crystal & method & remark & standard deviation over samples of the barrier to long-range migration out of the deepest site, charge state +1 [eV] \\
\hline
interstitial H in a non-crystalline In-Ga-Zn mixed oxide (In:Ga:Zn = 1:1:4 by moles of metal) & hybrid DFT (HSE06) & a learned potential made the glass; the activation energy is too high, to judge by measurements & 0.12 \\